DFT results

[r2SCAN+rVV10] a free-standing (110) film of 9 cation layers cut from rock salt (Fm-3m) MgO, bare (remark: this method missed its lab check): interlayer relaxation between cation layers 1 and 2 relative to the bulk (numbered from the surface, averaged over both faces) = -13.3 %, interlayer relaxation between cation layers 2 and 3 relative to the bulk (numbered from the surface, averaged over both faces) = 6.4 %, interlayer relaxation between cation layers 3 and 4 relative to the bulk (numbered from the surface, averaged over both faces) = -2.2 %, interlayer relaxation between cation layers 4 and 5 relative to the bulk (numbered from the surface, averaged over both faces) = 0.6 %
[r2SCAN+rVV10] a free-standing (111) film of 5 cation layers cut from monoclinic (P21/c) ZrO2, with 2 H2O taken up on each face per 49 Å² cell (remark: not checked against measurements): interlayer relaxation between cation layers 1 and 2 relative to the bulk (numbered from the surface, averaged over both faces) = 0.3 %, interlayer relaxation between cation layers 2 and 3 relative to the bulk (numbered from the surface, averaged over both faces) = 0.2 %
[r2SCAN+rVV10] isolated slab with 16 metal-atom layers built from bulk P21/c HfO2 in the (011) orientation, pristine surface (remark: this method missed its lab check): interlayer relaxation between cation layers 1 and 2 relative to the bulk (numbered from the surface, averaged over both faces) = -17.6 %, interlayer relaxation between cation layers 2 and 3 relative to the bulk (numbered from the surface, averaged over both faces) = 6.0 %, interlayer relaxation between cation layers 3 and 4 relative to the bulk (numbered from the surface, averaged over both faces) = -2.8 %, interlayer relaxation between cation layers 4 and 5 relative to the bulk (numbered from the surface, averaged over both faces) = 0.8 %, interlayer relaxation between cation layers 5 and 6 relative to the bulk (numbered from the surface, averaged over both faces) = -0.6 %, interlayer relaxation between cation layers 6 and 7 relative to the bulk (numbered from the surface, averaged over both faces) = 0.1 %
[r2SCAN+rVV10] a free-standing (112) film of 8 cation layers cut from tetragonal (P42/nmc) Hf0.5Zr0.5O2, indexed on a 3.6 × 3.6 × 5.2 Å cell, Hf and Zr in alternate planes, in-plane lattice relaxed, with areas as cut, bare (remark: this method missed its lab check; the film left that phase as it relaxed, and what it became depends on the search): interlayer relaxation between cation layers 1 and 2 relative to the bulk (numbered from the surface, averaged over both faces) = -29.0 %, interlayer relaxation between cation layers 2 and 3 relative to the bulk (numbered from the surface, averaged over both faces) = 23.2 %, interlayer relaxation between cation layers 3 and 4 relative to the bulk (numbered from the surface, averaged over both faces) = -18.4 %, interlayer relaxation between cation layers 4 and 5 relative to the bulk (numbered from the surface, averaged over both faces) = 17.7 %
[r2SCAN+rVV10] free-standing (11-20) film of 8 cation layers cut from hexagonal (P-3m1) La2O3, orientation given in the axes of a 3.9 × 3.9 × 6.1 Å cell, both faces clean (remark: this method missed its lab check): interlayer relaxation between cation layers 1 and 2 relative to the bulk (numbered from the surface, averaged over both faces) = -5.3 %, interlayer relaxation between cation layers 2 and 3 relative to the bulk (numbered from the surface, averaged over both faces) = 2.6 %, interlayer relaxation between cation layers 3 and 4 relative to the bulk (numbered from the surface, averaged over both faces) = -0.6 %, interlayer relaxation between cation layers 4 and 5 relative to the bulk (numbered from the surface, averaged over both faces) = 0.6 %
[r2SCAN+rVV10] a free-standing (001) film of 6 cation layers cut from θ (C2/m) Al2O3, indexed on a 11.8 × 2.9 × 5.6 Å cell, 2×1 cell, with 2 × (O replaced by 2 F) on each face per 34 Å² cell (remark: not checked against measurements): interlayer relaxation between cation layers 1 and 2 relative to the bulk (numbered from the surface, averaged over both faces) = 0.4 %, interlayer relaxation between cation layers 2 and 3 relative to the bulk (numbered from the surface, averaged over both faces) = 0.2 %, interlayer relaxation between cation layers 3 and 4 relative to the bulk (numbered from the surface, averaged over both faces) = 0.0 %
[r2SCAN+rVV10] suspended 6-cation-layer-thick TiO2 membrane cut parallel to the (112) plane of anatase (I41/amd), surface loading of 1 HF for every 29 Å² of each face (remark: not checked against measurements): interlayer relaxation between cation layers 1 and 2 relative to the bulk (numbered from the surface, averaged over both faces) = -0.8 %, interlayer relaxation between cation layers 2 and 3 relative to the bulk (numbered from the surface, averaged over both faces) = -0.1 %, interlayer relaxation between cation layers 3 and 4 relative to the bulk (numbered from the surface, averaged over both faces) = -0.3 %
[r2SCAN+rVV10] a free-standing (11-20) film of 10 cation layers cut from wurtzite (P63mc) ZnO, with 4 H2O taken up on each face per 29 Å² cell (remark: not checked against measurements): interlayer relaxation between cation layers 1 and 2 relative to the bulk (numbered from the surface, averaged over both faces) = 14.1 %, interlayer relaxation between cation layers 2 and 3 relative to the bulk (numbered from the surface, averaged over both faces) = -5.7 %, interlayer relaxation between cation layers 3 and 4 relative to the bulk (numbered from the surface, averaged over both faces) = 2.8 %, interlayer relaxation between cation layers 4 and 5 relative to the bulk (numbered from the surface, averaged over both faces) = -1.7 %, interlayer relaxation between cation layers 5 and 6 relative to the bulk (numbered from the surface, averaged over both faces) = 1.5 %